Within MACE-MPA-0 (machine-learned potential), CoNiCuAl (F-43m, #216) is found to have a lowest optical phonon at the zone centre (negative if imaginary) of 182.6 cm⁻¹.
Within r2SCAN, Nb2CSi(11-20) surface (P6_3/mmc, #194) (t_film = 8.0 Å) is found to have a surface energy of 2.51 J/m2.
Within HSE06, SrAgP (P6_3/mmc, #194) is found to have a computed widest gap near the Fermi level of 0.986 eV and a computed gap between filled and empty levels of 0.986 eV.
Within r2SCAN, PtNi2CuAl4(110) surface (P4mm, #99) (t_film = 8.2 Å) is found to have a density of states within about 0.2 eV of the Fermi level of 0.441 states/eV per atom.
Within r2SCAN, Sc6Ag5Sn(001) surface (Immm, #71) (t_film = 21.7 Å) is found to have a computed band gap of 0.00 eV.
Within r2SCAN+rVV10, TaNiGe(100) surface (Pnma, #62) (t_film = 6.2 Å) is found to have a surface energy of 3.11 J/m2.
Within PET-OMAD-S+D3(BJ) (machine-learned potential), a neutral arsenic-on-aluminum antisite defect (site 2 of 2) in In3AlAs4 (Pm, #6) (32-site supercell, all Δμ = 0 relative to the elemental phases) is found to have a formation energy of 1.97 eV.
An atomically thin sheet of TaPdTe5 (Cmcm, #63) (1-layer slab) was studied in HSE06+D3(BJ), where its work function equals 4.90 eV.